{"formula": "Zr10CoPd10Pb9Bi", "sg": "Pmm2", "case": "(001) surface", "xc": "r²SCAN", "surface energy [J/m2]": 1.46}
{"formula": "orthorhombic Fe3CoAl4(401) surface", "sg": "Cmmm, no. 65", "xc": "r²SCAN", "surface energy [J/m2]": 2.00}
{"formula": "trigonal silver indium sulfide (AgInS2)", "sg": "P3m1, no. 156", "case": "(10-10) face", "xc": "r²SCAN", "remark": "may be polar", "surface energy [J/m2]": 0.43}
{"formula": "half-Heusler TiIrAs(110) surface", "xc": "GGA-PBEsol", "surface energy [J/m2]": 1.98}
{"formula": "monoclinic Ba2SrIrO6(31-1) surface", "sg": "C2/m, no. 12", "xc": "r²SCAN", "surface energy [J/m2]": 1.07}
{"formula": "Si(CN2)2", "sg": "Pn-3m", "case": "(110) surface", "xc": "r2SCAN+rVV10", "surface energy [J/m2]": 0.99}
{"formula": "hexagonal La2Be2GeSi(0001) surface", "sg": "P-6m2, no. 187", "xc": "r²SCAN", "surface energy [J/m2]": 1.49}
{"formula": "hexagonal NiGa(10-10) surface", "sg": "P6/mmm, no. 191", "case": "NSP calculation", "xc": "r²SCAN", "surface energy [J/m2]": 1.69}